{"compound": "vacuum-separated HfO₂ (001) slab containing 6 cation layers and constructed from the monoclinic structure (space group P21/c)", "system": "with 1 × (3 O replaced by 2 N) on each face per 26 Å² cell", "method": "LDA on r2SCAN+rVV10 geometries", "remark": "not checked against measurements", "surface energy (mean of both faces, relative to the crystal and free NH3 and H2O at 0 K) [J m⁻²]": 5.22, "formation energy relative to bulk monoclinic P21/c and gas-phase NH₃ and H₂O at 0 K [meV per cation]": 1432.9, "net energy cost per swap of 3 O in the bare film for 2 N, supplied by NH₃ with loss of H₂O (negative if downhill) [eV]": 5.326, "absolute electrostatic potential energy difference between the vacuum regions on either side of the slab [eV]": 0.00}
{"compound": "a free-standing (100) film of 6 cation layers cut from monoclinic (P21/c) Hf0.5Zr0.5O2", "system": "Hf and Zr in alternate planes, with 4 H2O taken up on each face per 27 Å² cell", "method": "r2SCAN+rVV10", "remark": "this method missed its lab check", "surface energy (mean of both faces, relative to the crystal and free H2O at 0 K) [J m⁻²]": -0.96, "average adsorption energy E_ads per H₂O molecule, referenced to the clean slab (negative if favourable) [eV]": -1.297}
{"compound": "free-standing (011) slab of antipolar orthorhombic (Pbca) ZrO₂ with 8 cation layers", "system": "indexed on a 10.1 × 5.3 × 5.1 Å cell, with 6 H2O taken up on each face per 74 Å² cell", "method": "r2SCAN on r2SCAN+rVV10 geometries", "remark": "the same calculation in r2SCAN+rVV10 missed its lab check", "surface energy (mean of both faces, relative to the crystal and free H2O at 0 K) [J m⁻²]": -0.16, "average adsorption energy E_ads per H₂O molecule, referenced to the clean slab (negative if favourable) [eV]": -1.432}
{"compound": "a free-standing (001) film of 4 cation layers cut from θ (C2/m) Al2O3", "system": "indexed on a 11.8 × 2.9 × 5.6 Å cell, bare", "method": "HSE06 on r2SCAN+rVV10 geometries", "remark": "not checked against measurements; it may have no barrier to the lower form; only metastable", "surface energy (mean of both faces) [J m⁻²]": 2.38, "energy relative to the bulk α (corundum, R-3c) phase [meV per cation]": 679.0, "absolute electrostatic potential energy difference between the vacuum regions on either side of the slab [eV]": 0.00}
{"compound": "free-standing GeO₂ in the rutile structure (P42/mnm, (100) slab, thickness = 8 cation layers)", "system": "bare", "method": "one-shot HSE06 on r2SCAN+rVV10 orbitals and geometries", "remark": "not checked against measurements", "surface energy (mean of both faces) [J m⁻²]": 1.04, "total energy minus that of the bulk rutile (P42/mnm) phase [meV per cation]": 205.8}
{"compound": "platinum silicide (PtSi)", "space_group": "No. 62", "system": "(1 0 2) surface plane, outer planes as cut: Si/Si/Pt/Si at depths of 0.0/0.1/0.3/0.4 Å, axes: 5.7 × 3.6 × 6.0 Å", "method": "r2SCAN+rVV10//rev-vdW-DF2", "remark": "not checked against measurements", "surface energy (at mid-range chemical potentials) [J m⁻²]": 2.24}
{"compound": "isolated ZnO(110) slab of 16 cation planes built from the B1 (Fm-3m) phase", "system": "bare", "method": "one-shot HSE06 on r2SCAN+rVV10 orbitals and geometries", "remark": "not checked against measurements", "surface energy (mean of both faces) [J m⁻²]": 1.63, "energy relative to bulk wurtzite (P63mc) [meV per cation]": 419.9, "energy of the crystal that it was cut from relative to the bulk wurtzite (P63mc) phase [meV per cation]": 256.7}
{"compound": "Ni2Si", "space_group": "Pnma", "system": "(001) surface, outer planes as cut: Si/Ni/Ni/Si at depths of 0.0/0.4/1.2/1.6 Å, axes: 5.0 × 3.7 × 7.0 Å", "method": "r2SCAN+rVV10//rev-vdW-DF2", "remark": "not checked against measurements", "surface energy (at mid-range chemical potentials) [J m⁻²]": 2.44}
{"compound": "unsupported 6-cation-layer slab model of the brookite TiO₂ (001) surface", "system": "indexed on a 9.2 × 5.4 × 5.1 Å cell, at -2% biaxial strain, bare", "method": "r2SCAN+rVV10", "remark": "not checked against measurements", "surface energy (mean of both faces, relative to the equally strained crystal) [J m⁻²]": 1.39, "absolute electrostatic potential energy difference between the vacuum regions on either side of the slab [eV]": 0.00}
{"compound": "hafnium monosilicide (HfSi)", "space_group": "No. 62", "system": "(2 0 1) surface plane, outer planes as cut: Hf/HfSi/Si/Si at depths of 0.0/0.6/1.2/1.5 Å, axes: 6.9 × 3.8 × 5.2 Å", "method": "rev-vdW-DF2", "remark": "not checked against measurements", "surface energy [J m⁻²]": 2.52}
{"compound": "a free-standing (01-11) film of 2 cation layers cut from hexagonal (P-3m1) La2O3", "system": "indexed on a 3.9 × 3.9 × 6.1 Å cell, bare", "method": "one-shot HSE06 on r2SCAN+rVV10 orbitals and geometries", "remark": "not checked against measurements", "surface energy (mean of both faces) [J m⁻²]": 0.64, "energy relative to the bulk hexagonal (P-3m1) phase [meV per cation]": 549.6}
{"compound": "CoSi2", "space_group": "Fm-3m", "system": "(111) surface, outer planes as cut: Co/Si/Si/Co at depths of 0.0/0.8/2.3/3.1 Å", "method": "RPBE//rev-vdW-DF2", "remark": "not checked against measurements", "surface energy (at mid-range chemical potentials) [J m⁻²]": 2.61}
{"compound": "iridium monosilicide (IrSi)", "space_group": "No. 62", "system": "(0 1 1) surface plane, outer planes as cut: Ir2/Si2/Si2/Ir2 at depths of 0.0/0.8/1.9/2.7 Å, axes: 5.6 × 3.3 × 6.3 Å", "method": "rev-vdW-DF2", "remark": "not checked against measurements", "surface energy [J m⁻²]": 2.68}
{"compound": "nickel monoaluminide (NiAl)", "space_group": "No. 221", "system": "(3 2 0) surface plane, unreconstructed, vicinal to (110), lowest-energy edge termination in PBEsol at midway chemical potentials, whose least coordinated atom is Al with 8 neighbours, with 0.5 more Al atoms per period than the crystal and its terraces would have", "method": "r2SCAN+rVV10 on rescaled PBEsol geometries", "remark": "not checked against measurements", "surface energy (chemical potentials midway between the pure elements' limits) [J m⁻²]": 2.14}
{"compound": "Rh₂Si", "space_group": "No. 62", "system": "(1 0 2) surface plane, outer planes as cut: Rh/Si/Si2/Si at depths of 0.0/0.2/0.4/0.6 Å, axes: 5.5 × 3.9 × 7.4 Å", "method": "RPBE//rev-vdW-DF2", "remark": "not checked against measurements", "surface energy (at mid-range chemical potentials) [J m⁻²]": 1.80}
{"compound": "ZrSi2", "space_group": "Cmcm", "system": "(100) surface, axes: 3.7 × 14.8 × 3.7 Å", "method": "rev-vdW-DF2", "remark": "not checked against measurements", "surface energy [J m⁻²]": 2.08}